Simulation summary

HSE06 gives substitutional iron on the aluminum site in α-Al2O3 [R-3c] (charge 0, spin 5/2, about C3 symmetry, nucleus: Fe with 6 O at 1.92 to 2.07 Å, part of the defect and with the most spin) (remark: transition-metal guests' couplings missed their lab check; the orbital term is left out, and may be large) an isotropic ⁵⁷Fe hyperfine coupling constant A_iso of -20.5 MHz and a ⁵⁷Fe dipolar hyperfine parameter A_dip (A∥ = A_iso + 2A_dip) of -0.10 MHz. LAK on r²SCAN geometries gives an O atom (of a hydroxyl; neighbours Ga at 1.94 Å (which has 4 O), Zn at 2.11 Å (4 O), In at 2.24 Å (6 O); H at 0.974 Å; 0.97 Å from the defect) at interstitial H (charge +1; as a hydroxyl; nearest metals Ga at 2.3 Å, Zn at 2.6 Å, In at 2.6 Å, Zn at 3.1 Å and Zn at 3.4 Å) in amorphous InGaZnO4 of low density (5.24 g/cm³) (remark: such values missed their lab check; a learned potential made the glass; the sign means little, as η is near 1) a ¹⁷O QCC (C_Q) of -5.83 MHz and an asymmetry parameter η of the electric field gradient tensor of 0.81. r²SCAN+rVV10 predicts that a surface O atom (bonded to 3 Hf, and to Hf of the adsorbate; 1.2 Å below the adsorbate-free surface's top heavy atom) beside the adsorbed product of the step O-Hf(C5H5)(NMe2)2* + O3 → O-Hf(NMe2)2(C5H5O3)* (earlier: HfCp(NMe2)3 binds at O-H and loses NMe2 as HNMe2) on monoclinic HfO2(-111) hydroxylated to 2.3 bridged and 2.3 terminal OH groups/nm² (surface concentration Γ = 0.76 nm⁻²) (remark: the product may have lower forms) has a shortest O–Hf bond length of 2.21 Å, a max. O-Hf bond distance of 2.29 Å and an O–Hf bond length to the adsorbate of 2.16 Å. r²SCAN+rVV10 predicts that the reaction MgCp2 → Mg(C5H5)* + C5H5* (dissociative adsorption) on bare Si(100), with buckled dimers (p(2×2)) (1.18 nm² cell) has a Mg-Si internuclear distance across the new bond in the optimized product structure of 2.55 Å and a C-Si internuclear distance across the new bond in the optimized product structure of 1.94 Å. PBEsol ΔSCF on r²SCAN+rVV10 geometries predicts that a C atom (bonded to H, C and N, and to Ti of the surface; one of 2 alike) of intact adsorbed pyridine on clean TiN(100) surface (surface concentration Γ = 0.86 nm⁻²) (remark: not checked against measurements) has a core-level C 1s binding-energy shift (relative to C bonded to H, N and C in gaseous pyridine, after adding the adsorbate-free surface's work function) of -3.45 eV. CCSD(T)//ωB97X-D3(BJ) predicts that gaseous NiI(NH2) (name: amidoiodonickel) (remark: not checked against measurements) has an ionisation energy (vertical) of 9.00 eV and an adiabatic electron affinity (AEA) of 2.39 eV. LAK with a full core hole on r²SCAN geometries predicts that an O atom (neighbours Zn at 1.99 Å (which has 5 O), In at 2.00 Å (5 O), In at 2.05 Å (5 O)) in a-In–Ga–Zn–O with cation ratio In:Ga:Zn = 10:1:1 (defect-free, melt-quenched sample 2, broadened by 1 eV, energy scale aligned to the experimental peak of ZnO) (remark: not checked against measurements; a learned potential made the glass) has an O K-edge absorption intensity at the top of peak 1 of 5 (as a cross section) of 0.69 Mb, an O K-edge absorption cross section at the 2nd of 5 peaks of 0.68 Mb, an O K-edge absorption cross section at the 3rd of 5 peaks of 0.62 Mb, a σ_peak (O K-edge, peak 4 of 5) of 0.66 Mb and a σ_peak (O K-edge, peak 5 of 5) of 0.57 Mb. HSE06 predicts that substitutional carbon on the oxygen site in β-Ga2O3 [C2/m] (at the 4i position with 3 Ga nearest neighbours at 1.87 Å on average) (remark: a further charge may be stable) has a maximum stable charge state of 4 e and a lowest stable charge state of -1 e. HSE06 gives an O vacancy with 2 N in place of 2 O beside it near the interface of amorphous Al2O3 on amorphous InGaZn4O7 (0.2 Å into the amorphous Al2O3 from interface 1) (remark: one site in one model) a spin-only total magnetic moment of the supercell, charge state -1 of 1 Bohr magnetons and a Hirshfeld spin population of the most spin-polarized atom, Zn, charge state -1 of 0.28 Bohr magnetons. r²SCAN+rVV10 gives a full inhibitor layer of 3-hexyne (bound by hexyne + H* → C6H11*) on a-SiO2 with a surface OH coverage of 4.1 per nm² (supercell area 1.45 nm², surface density 3.4 molecules per nm²) (remark: one patch of a glass that a learned potential made; the layer with a gap isn't in its best packing; the slab has a lower form; this layer may not form) a diameter of the largest hole left once the weakest-bound molecule is removed of 4.1 Å. CCSD(T)//PBE0-D3(BJ) gives the gas-phase reaction Ni(acac)2 → Ni(acac) + acac (acac: acetylacetonate) (remark: not checked against measurements; a ground state's spin is unsure) a molar enthalpy of reaction at 298 K of 380.6 kJ/mol. optB88-vdW//r²SCAN+rVV10 predicts that the reaction Hf(NMe2)4 → Hf(NMe2)3* + NMe2* (Hf(NMe2)4 = tetrakis(dimethylamido)hafnium) at a full inhibitor layer of acetic acid (bound by AcOH + OH* → C2H3O2* + H2O; 5.6 per nm²) on Cu2O(100) with 5.6 bridging OH per nm² (a model of copper's native oxide) (1.43 nm² cell) (remark: not checked against measurements; a surface atom is drawn up, over an unknown barrier; from a constrained structure, not a true saddle; its electronic state is in doubt) has an energy of the transition state with respect to the separated reactants of 1.62 eV and a ΔE‡ (from the adsorbed state) of 2.24 eV. PBE0-D3(BJ) on r²SCAN+rVV10 geometries predicts that the reaction Si-O + HCl → Si-Cl + H-O of one molecule with one Si-O bond in hydrogen-free silicon oxycarbide glass with 9 atomic percent carbon (simulated as Si42C10O64) (site-averaged over 3 representative bonds) (remark: the same calculation in r2SCAN+rVV10 missed its lab check on reaction energies; the glass is a bond-switching model; at some sites the attacked bond doesn't fully break) has a ΔEr with respect to the isolated gas molecule and the empty glass host (exothermic if < 0) of 0.77 eV. r²SCAN+rVV10 predicts that SiHMe3 adsorbed on bare InP(110) (molecular adsorption, coverage 0.68 nm⁻²) has a surface preparation energy (distortion to the adsorption geometry) of 0.04 eV, an adsorbate strain energy (distortion/interaction analysis) of 0.05 eV, a ΔE_int of the deformed adsorbate and slab of -0.78 eV and a nonlocal correlation contribution to the adsorption energy (dispersion) of -0.28 eV. r²SCAN-D4//ωB97X-D3(BJ) gives the gas-phase reaction HfCl4 + SiH3NHSiH3 → Hf(N(SiH3)2)Cl3 + HCl (second reactant: a molecular model of an imide bridge; surface modeled: silicon nitride) (remark: not checked against measurements; the saddle lies below the separated products; another of the model's groups binds in the highest saddle, which may lie too low) an activation enthalpy ΔH‡ at 298 K for the singlet pathway from isolated reactants of 57.3 kJ/mol. optB88-vdW//rev-vdW-DF2 predicts that the reaction Al(CH3)3* → Al(CH3)2* + CH3* on Al-terminated θ-CuAl2(001) precovered with 1.6 hfac per nm² (1.83 nm² cell, hfac: hexafluoroacetylacetonate) (remark: the same calculation in rev-vdW-DF2 missed its lab check on clean surfaces' barriers; the barrier may be far too high, as the path may not begin at the reactant's lowest pose; the surface itself rearranges; the layer rearranges into a higher form than its reference, and a lower one may exist) has an ETS relative to the gas-phase reactant of -0.62 eV. r²SCAN-D4//PBE0-D3(BJ) predicts that the gas-phase reaction [Ga(OMe)]2 → 2 Ga(OMe) (remark: not checked against measurements) has an enthalpy change of dissociation at 298 K of 126.2 kJ/mol. rev-vdW-DF2 predicts that O diffusion away from the bulk at the Si-terminated CoSi2(111) surface (O adlayer at 4.0 at./nm² (2 at./cell), only the most weakly held atom starting below the surface, from its energetically preferred site within a depth of 2.58 Å to its preferred surface site) (remark: not checked against measurements; the thin clean slab is slightly more stable with its upper planes slid; a whole plane shifted sideways, so it may depend on the slab's size; only for the fall into a nearer minimum, so the whole way out may be far slower; the saddle leads to a state with another adatom moved) has a ν0(300 °C) of 6.6e+12 s⁻¹. HSE06 (relaxed in HSE06) predicts that two H trapped at one O vacancy in amorphous In2O3 (per-site values, averaged) (remark: a learned potential made the glass; not checked against measurements) has a ΔE per H for filling the vacancy from H2(g), q = +2 (empty) → 0 (filled), EF = E_CBM (negative = favorable) of 0.97 eV. RPBE predicts that Al [Fm-3m] (uniaxial tension along [100] superimposed on a constant hydrostatic pressure of 4 GPa, other stress components relaxed, stress and strain relative to the hydrostatic state) has a true stress in tension at 15% strain of 10.2 GPa and a true stress in tension at 17.5% strain of 11.3 GPa. scalar-relativistic r²SCAN gives the Be–As pair (neutral atoms, isolated) (lowest electronic state found, unrestricted calculation) a ⟨S**2⟩ at r = 1.4 Å of 0.76, a ⟨S**2⟩ at r = 1.5 Å of 0.76, a ⟨S**2⟩ at r = 1.6 Å of 0.76, a ⟨S**2⟩ at r = 1.8 Å of 0.76 and a ⟨S**2⟩ at r = 2 Å of 3.76. r²SCAN+rVV10 gives tetragonal (P42/nmc) ZrO2:Ga with Ga at a cation-site fraction of 12.5% and compensating V_O at an O-site fraction of 3.12% (Zr28Ga4O62 SQS supercell, one configuration, matched to the polar phase's (001) plane at 0% biaxial strain, own lowest-energy orientation) (remark: the tetragonal cell is distorted, and is tetragonal only on average) a Ga effective coordination number of 4.2, an average bond length of Ga of 1.904 Å, a Zr effective coordination number of 6.4, an average bond length of Zr of 2.143 Å, an O effective coordination number of 3.1 and an average bond length of O of 2.110 Å. r²SCAN+rVV10 predicts that lone tungsten atom on a free-standing one-layer 1T-HfSe2 membrane with one missing Se atom in the top face (remark: this method missed its lab check; may not be converged) has an ETS − E_free atom for penetration through the sheet of -2.73 eV, a saddle-point energy for W permeation through the sheet, relative to bulk W of 5.63 eV and an energy of the penetration transition state referenced to the adatom on the pristine sheet of 1.30 eV. scalar-relativistic r²SCAN predicts that the Ar–La pair (neutral atoms, isolated) (lowest-lying state found, taken as positive with the positive pole at La) has a dipole at 0.25 Å internuclear separation of -0.72 D, a dipole at 0.3 Å internuclear separation of 0.71 D, a dipole at 0.35 Å internuclear separation of -0.41 D, a dipole at 0.4 Å internuclear separation of -3.28 D, a dipole at 0.45 Å internuclear separation of -5.15 D and a dipole at 0.5 Å internuclear separation of -1.07 D. HSE06 on r²SCAN geometries gives an O atom (neighbours Zn at 1.95 Å (which has 4 O), Zn at 1.98 Å (5 O), In at 2.16 Å (6 O), Zn at 2.17 Å (5 O); H at 2.28 Å; 2.28 Å from the defect) at interstitial H (charge 0; as H on metal; nearest metals Zn at 1.7 Å, Zn at 2.3 Å, In at 2.7 Å, Ga at 2.7 Å and Zn at 3.0 Å) in a-In–Ga–Zn–O with cation ratio In:Ga:Zn = 1:1:2 (remark: a learned potential made the glass; this form is never the stable one in HSE06) an oxygen-17 isotropic hyperfine coupling (HFC) of -37.0 MHz, a ¹⁷O HFC tensor principal value of least magnitude of -7.0 MHz, a ¹⁷O hyperfine coupling Ayy (intermediate-magnitude principal value) of -8.0 MHz and a largest-magnitude principal component of the oxygen-17 hyperfine interaction of -95.0 MHz. optB88-vdW//rev-vdW-DF2 gives Co(CH3N(CH2)CH2CH2N(CH3)CH3) on the Al/Co-terminated CoAl(110) surface (remark: the same calculation in rev-vdW-DF2 missed its lab check) an E_f (vs. Co(s), CH4(g), NH3(g), H2(g)) of 5.14 eV. r2SCAN gives O trapped at a vacancy of N in Ta2N (tantalum nitride) [P-31m] (lowest-energy N site, O coordinated to 6 Ta) a shortest oxygen-tantalum distance of 2.20 Å and a d(O–V_N) with the vacancy at the nearest ideal N site of 0.00 Å. ωB97M-V/SMD//B3LYP-D4 with no outer waters gives [In(H3SiO4)2(H2O)4]⁺(aq) (octahedral, singlet, ligand bound by 2 O, protonated at O ×6; ligand, in any protonation state: silicate) a lowest Wiberg bond order from In to the ligand's O of 0.48, a highest Wiberg bond order from In to the ligand's O of 0.49, a lowest In–H2O bond order (Wiberg) of 0.26 and a greatest In–Ow Wiberg index among the water ligands of 0.29. B2GP-PLYP-D3(BJ)//ωB97X-D3(BJ) predicts that the gas-phase dissociative ionization e⁻ + BMe(NEt2) → BMe + NEt2⁺ (rearranged) + 2 e⁻ (remark: not checked against measurements) has a thermodynamic threshold energy at 0 K of 9.25 eV. r²SCAN+rVV10 predicts that AlN in the wurtzite structure with 12.5% Mg and 12.5% Zr cation substitution in the form of all-dopant cation columns along the c direction (no applied stress or strain, Al36Mg6Zr6N48 cell, mono-domain) (remark: not checked against measurements) has an elastic tensor component C11 of 334 GPa, an elastic tensor component C12 of 145 GPa, an elastic tensor component C13 of 115 GPa, an elastic tensor component C33 of 291 GPa and an elastic tensor component C44 of 107 GPa. B2GP-PLYP-D3(BJ)//ωB97X-D3(BJ) gives the removal of one bromine atom from an isolated ZrCl2Br2 molecule to leave ZrCl2Br (remark: not checked against measurements) a 0 K bond dissociation energy of 4.31 eV. LAK on r²SCAN geometries gives an In atom (with a share of the trapped electrons; neighbours O at 2.08, 2.11 and 2.26 Å; nearest metal Ga at 2.65 Å; 3.22 Å from the defect) at interstitial H (charge -1; as a hydroxyl; nearest metals Ga at 2.5 Å, Ga at 2.5 Å, Ga at 2.5 Å, In at 2.5 Å and Ga at 3.1 Å) in a-In-Ga-O (cation ratio In:Ga = 1:1) (remark: such values missed their lab check, which had only other elements; a learned potential made the glass; metals trap two of the electrons, and in HSE06 such forms are almost never as stable as charge +1; includes a lasting rearrangement of the glass) a ¹¹⁵In quadrupolar coupling constant C_Q of -423 MHz and an asymmetry parameter η of the electric field gradient tensor of 0.79.